OFR2 gives Fe$_3$B (No. 121) a near-Fermi-level density of states (DOS, window half-width ≈ 0.4 eV) of 0.744 states/eV per atom, a spin polarization ratio near the Fermi energy of -5.74 % and a largest single-site spin moment (m$_{max}$) of 2.032 Bohr magnetons.

PBEsol+D3(BJ) gives CsPbInCl$_6$ (No. 149) (+1.5% equibiaxial strain in (0001)) a calculated minimum direct band gap of 3.636 eV.